free pair of neutral nitrogen and zirconium atoms, lowest-energy state found, separate α and β spatial orbitals
functional: scalar-relativistic r²SCAN
expectation value of S² (0.45 Å apart): 3.76
expectation value of S² (0.5 Å apart): 3.76
expectation value of S² (0.6 Å apart): 3.75
expectation value of S² (0.7 Å apart): 3.75
expectation value of S² (0.8 Å apart): 3.75
expectation value of S² (0.9 Å apart): 0.91

NH2/NH-terminated amorphous Si3N4 (4.3 NH2/nm², 4.3 NH/nm²), reaction [C6H4N3]* + Mo(CO)6 → [C6H4N3]Mo(CO)5* + CO at a full inhibitor layer of benzotriazole (bound by benzotriazole + NH2* → C6H4N3* + NH3; 3.4 per nm²), less one molecule per cell,, 1.16 nm² of surface per supercell
functional: ωB97M-V//r²SCAN+rVV10
remark: not checked against measurements; its edge-sharing tetrahedra may be unusually reactive; one patch of a glass that a learned potential made; the slab has a lower form
reaction energy (from the separated reactants to the adsorbed products): 0.14 eV